We ran PBEsol slabs in finite fields on Au on AO-ended BaZrO3 at +0% strain, with Ti in its skin and found that its EOT of the interfacial dead layer is -0.523 Å of SiO₂ and its equivalent oxide thickness (EOT) of the capacitor is 1.21 Å.

When the TaC electrode on a bilayer dielectric of 1.8-nm-thick HfO2 and 0.7-nm-thick SiO2 with 3 nitrogen atom(s) in the oxygen plane is calculated with PBEsol interface line-up with HSE06 oxide band edges, the effective work function is 4.28 eV.

When Sr2CuO4 (I4/mmm) is calculated with DFT (r2SCAN), the atomic volume is 13.0 Å³ per atom.

We ran hybrid DFT (HSE06) on a monovacancy in ZrO2 (CN = 4 site, Δμ(O) = −1.85 eV) (remark: Fermi level 2 eV below the conduction edge) and found that its formation energy E_f is 4.12 eV.